| Compound | Space group | Method | Result |
|---|---|---|---|
| WMn2Ge | I4/mmm | DFT-r2SCAN | average Bader volume of Mn 11.7 Å^3; average Bader volume of W 17.2 Å^3; average Bader volume of Ge 16.1 Å^3 |
| Cu9O14Se4Cl6 | P1 | r2SCAN+U | average Bader volume of Cu 11.0 Å^3; average Bader volume of Se 16.5 Å^3; average Bader volume of Cl 30.2 Å^3; average Bader volume of O 13.2 Å^3 |
| Fe2MnCrN | P4/mmm | DFT-r2SCAN | average Bader volume of Cr 11.3 Å^3; average Bader volume of Mn 13.6 Å^3; average Bader volume of Fe 11.9 Å^3; average Bader volume of N 8.8 Å^3 |
| Nb6TaTi8 | R-3 | DFT-r2SCAN | average Bader volume of Ti 14.1 Å^3; average Bader volume of Ta 23.1 Å^3; average Bader volume of Nb 21.9 Å^3 |
| Zn2MnSr2As2O2 | I4/mmm | DFT-r2SCAN | average Bader volume of Sr 17.2 Å^3; average Bader volume of Mn 10.9 Å^3; average Bader volume of Zn 14.6 Å^3; average Bader volume of As 28.4 Å^3; average Bader volume of O 13.8 Å^3 |
| AlPt2Pd3 | Cmmm | DFT-r2SCAN | average Bader volume of Pd 15.3 Å^3; average Bader volume of Pt 18.2 Å^3; average Bader volume of Al 5.8 Å^3 |
| CuPtMg2 | Pmmm | DFT-r2SCAN | average Bader volume of Mg 5.5 Å^3; average Bader volume of Pt 27.8 Å^3; average Bader volume of Cu 22.8 Å^3 |
| Al7Sr2Si | P-4m2 | DFT-r2SCAN | average Bader volume of Sr 19.7 Å^3; average Bader volume of Al 21.6 Å^3; average Bader volume of Si 29.7 Å^3 |
| AuIrCa4 | C2/c | DFT-r2SCAN | average Bader volume of Ca 18.1 Å^3; average Bader volume of Ir 41.3 Å^3; average Bader volume of Au 54.8 Å^3 |
| ScTiZn2 | P4/mmm | DFT-r2SCAN | average Bader volume of Sc 11.6 Å^3; average Bader volume of Ti 13.5 Å^3; average Bader volume of Zn 21.3 Å^3 |
| C15H11N3O3 | P-1 | r2SCAN+rVV10 | average Bader volume of C 9.9 Å^3; average Bader volume of H 6.4 Å^3; average Bader volume of O 16.7 Å^3; average Bader volume of N 10.5 Å^3 |
| Cu2HfP2 | P-3m1 | DFT-r2SCAN | average Bader volume of Hf 13.0 Å^3; average Bader volume of Cu 12.1 Å^3; average Bader volume of P 19.4 Å^3 |
| GaPd2Sr2 | Fdd2 | DFT-r2SCAN | average Bader volume of Sr 20.5 Å^3; average Bader volume of Pd 28.0 Å^3; average Bader volume of Ga 24.4 Å^3 |
| MgBaS2 | Pnma | r2SCAN+rVV10 | average Bader volume of Ba 26.5 Å^3; average Bader volume of Mg 6.2 Å^3; average Bader volume of S 35.6 Å^3 |
| Pu2ScTl3Te6 | C2/m | r2SCAN+rVV10 | average Bader volume of Tl 32.1 Å^3; average Bader volume of Sc 12.3 Å^3; average Bader volume of Pu 23.4 Å^3; average Bader volume of Te 42.2 Å^3 |
| SrWF6 | P-1 | r2SCAN+U | average Bader volume of Sr 17.2 Å^3; average Bader volume of W 11.5 Å^3; average Bader volume of F 15.8 Å^3 |
| Cu17Ca2 | R-3m | DFT-r2SCAN | average Bader volume of Ca 12.9 Å^3; average Bader volume of Cu 13.6 Å^3 |
| Pd2MgSb | P4/mmm | DFT-r2SCAN | average Bader volume of Mg 5.7 Å^3; average Bader volume of Pd 20.7 Å^3; average Bader volume of Sb 21.5 Å^3 |
| CaB5O7F3 | Cmc21 | DFT-r2SCAN | average Bader volume of Ca 11.8 Å^3; average Bader volume of B 1.3 Å^3; average Bader volume of O 14.6 Å^3; average Bader volume of F 14.8 Å^3 |
| Gd2BaSi2S8 | Cc | DFT-r2SCAN | average Bader volume of Ba 27.0 Å^3; average Bader volume of Gd 17.4 Å^3; average Bader volume of Si 5.4 Å^3; average Bader volume of S 30.3 Å^3 |
| La6Mg2N | Fm-3m | DFT-r2SCAN | average Bader volume of La 33.4 Å^3; average Bader volume of Mg 34.0 Å^3; average Bader volume of N 13.7 Å^3 |
| TlNpBr5 | C2/c | r2SCAN+U | average Bader volume of Tl 34.4 Å^3; average Bader volume of Np 19.8 Å^3; average Bader volume of Br 41.0 Å^3 |
| Rh4La2Ge3 | Cmce | DFT-r2SCAN | average Bader volume of La 19.9 Å^3; average Bader volume of Rh 18.8 Å^3; average Bader volume of Ge 16.0 Å^3 |
| Y14Ge4O29F5 | P1 | DFT-r2SCAN | average Bader volume of Y 12.4 Å^3; average Bader volume of Ge 8.3 Å^3; average Bader volume of O 15.4 Å^3; average Bader volume of F 14.6 Å^3 |
| Ca2Sb | P4/nmm | r2SCAN+rVV10 | average Bader volume of Ca 16.8 Å^3; average Bader volume of Sb 55.1 Å^3 |
| Au2AgMg3 | P4/mmm | DFT-r2SCAN | average Bader volume of Mg 5.9 Å^3; average Bader volume of Ag 28.4 Å^3; average Bader volume of Au 30.0 Å^3 |
| Tl3Br2Cl | Immm | r2SCAN+rVV10 | average Bader volume of Tl 32.6 Å^3; average Bader volume of Br 38.6 Å^3; average Bader volume of Cl 32.9 Å^3 |
| Al10Mn2Zr | Cmcm | DFT-r2SCAN | average Bader volume of Zr 16.5 Å^3; average Bader volume of Mn 24.4 Å^3; average Bader volume of Al 13.6 Å^3 |
| Cu2ScCa | P4/mmm | DFT-r2SCAN | average Bader volume of Ca 15.0 Å^3; average Bader volume of Sc 11.7 Å^3; average Bader volume of Cu 25.5 Å^3 |
| Rh2Ni3Ti4 | C2/m | DFT-r2SCAN | average Bader volume of Ti 9.8 Å^3; average Bader volume of Ni 14.6 Å^3; average Bader volume of Rh 19.6 Å^3 |
| BiAg5Sc6 | Immm | DFT-r2SCAN | average Bader volume of Sc 12.4 Å^3; average Bader volume of Ag 28.0 Å^3; average Bader volume of Bi 34.7 Å^3 |
| Ga8Co4Ca | I4/mmm | DFT-r2SCAN | average Bader volume of Ca 12.6 Å^3; average Bader volume of Co 13.2 Å^3; average Bader volume of Ga 15.1 Å^3 |